{"compound": "SrPbO2 (strontium lead oxide)", "space_group": "Pmmn, no. 59", "method": "r2SCAN", "volume [Å³ per atom]": 21.6}
{"compound": "Sc-La-Zn-In compound ScLaZnIn", "space_group": "F-43m, no. 216", "method": "PBEsol", "lowest optical phonon at the zone centre (negative if imaginary) [cm⁻¹]": 96.23, "electron-phonon coupling constant λ": 0.435, "electrons' mean free path at 300 K [nm]": 3.312}